Crystal & System & Method & Remark & (+1/0) charge transition level above the VBM of monoclinic ZrO2 [eV] \\
\hline
O vacancy near the interface of m-ZrO2(001) on a-SiO2 & 3.5 Å into the amorphous SiO2 from interface 2, at a site bonded to 2 Si & HISS & one site in one model; a metastable level in HSE06; the same calculation in HSE06 missed its lab check & 1.70 \\